Ga4BAs4Sb in R3m, (11-20) surface, 7.9 Å film; PBEsol; ionization energy: 4.89 eV
InGa2N2As in P3m1, (11-20) surface, 7.1 Å film; optB88-vdW; ionization energy: 5.07 eV
(010) monoclinic Ba₅SnS₆ surface in C2/m, 13.3 Å film; PBEsol; ionization energy: 3.09 eV
(100) monoclinic KAuBr₃ surface in C2/m, 5.4 Å film; optB88-vdW; ionization energy: 5.52 eV